Computed values

We ran transition-state theory on optB88-vdW//r2SCAN+rVV10 (no better than guessing on published processes) on the initial uptake of RuO4 after the inhibitor benzotriazole (100 Pa; a full layer wherever it stays) on clean Ru(0001) vs. methylated amorphous SiO$_2$ as a proxy for SiOCH, with Si-CH$_3$ and OH densities of 2.8 and 1.4 nm⁻² (precursor at 10 Pa) (remark: r2SCAN+rVV10 missed its lab check on sticking probabilities; first steps on ideal surfaces, not a film's selectivity; one patch of a glass that a learned potential made; the slab may have a lower form; this approach missed its lab check on selectivity; uptake on Ru(0001) may be too high; uptake on SiOCH may be too low) and found that its log10 of the Ru(0001)/SiOCH uptake rate ratio at 150 °C is 12.0, its log10 of the Ru(0001)/SiOCH uptake rate ratio at 250 °C is 10.5 and its log10 of the Ru(0001)/SiOCH uptake rate ratio at 350 °C is 9.5.